DFT results

crystal & symmetry & functional & net magnetic moment μ [Bohr magnetons per atom] \\
\hline
BaNb$_2$O$_3$(PO$_4$)$_2$ & R32 & r²SCAN & 0.00 \\
Sr3GeO5 & P4/ncc & r²SCAN & 0.00 \\